First-principles data

C22H12S2 in P21, at 4 GPa
functional: HSE06+D3(BJ)
calculated band gap: 1.74 eV

monoclinic AlGa₇As₂Sb₆ in #6, +2.4% equibiaxial strain in (001)
functional: HSE06
calculated lowest direct bandgap: 0.186 eV

orthorhombic Pd₃Fe₂Mn₂ in #44, [100]–[010] shear strain: +4.5%
functional: HSE06
magnetic moment per atom: 2.05 μB per atom

orthorhombic In₂Ga₂B₂AsSb₅ in #25, at 4.5 gigapascals
functional: r2SCAN
lattice constant a: 4.037 Å
cell length b: 12.18 Å
unit-cell parameter c: 5.909 Å
crystallographic density D_x: 6.141 g/cm^3
mean nearest-neighbour distance: 2.378 Å
shortest Ga–neighbor distance in the first coordination shell: 2.388 Å